DFT results

r²SCAN on r²SCAN+rVV10 geometries predicts that a surface Si atom (bonded to 4 Ni and Si, and to C of the adsorbate; level with the adsorbate-free surface's top heavy atom) beside intact adsorbed acetylacetone (enol) on bare, unpassivated NiSi(010) (space group No. 62, Pnma setting, b shortest) (coverage 0.89 per nm²) (remark: the thin slab distorts; the surface is metastable, as it has a lower form) has a ground-state Bader charge of Si of 0.84 e and a Si Bader charge (core-hole state, incl. hole charge) of 0.01 e. DFT (LDA) gives polar orthorhombic (Pca21) Hf0.5Zr0.5O2 with Ba on 6.25% of the cation sites and compensating vacancies on 3.12% of the O sites ((111) film at -2% biaxial strain, one quasi-random Hf15Zr15Ba2O62 cell) (remark: not checked against measurements) a calculated band gap (counting any defect levels) of 3.72 eV. CCSD(T)//PBE0-D3(BJ) predicts that the gas-phase reaction ZnMe(NHMe) → ZnHMe + HN=CH2 (remark: not checked against measurements) has a heat of reaction at 298 K (ΔH, negative if exothermic) of 120.3 kJ mol⁻¹. DFT (r2SCAN) predicts that B on Dy's site in Dy2O3 (Ia-3) (on the 8a site with 6 O neighbours at a mean 2.28 Å) (remark: this charge state isn't settled) has a nearest-neighbor B-O distance (charge state +4) of 1.41 Å, a B off-site displacement, q = +4 of 1.15 Å, a nearest-neighbor B-O distance (charge state +3) of 1.40 Å, a B off-site displacement, q = +3 of 1.19 Å, a nearest-neighbor B-O distance (charge state +1) of 1.39 Å and a B off-site displacement, q = +1 of 1.22 Å.